DFT results

Task: estimate the r2SCAN result for Mn3Fe2O6 [P1, triclinic].
Answer: net magnetization 0.00 μ_B/atom

Q: What does PBEsol give for RhMn [P4/mmm, tetragonal] (remark: not the ground state)?
A: The net magnetization is 0.59 μ_B/atom.